At the PBEsol level, ZrWTe8 (space group P422) shows a formation enthalpy of -0.3 eV/atom.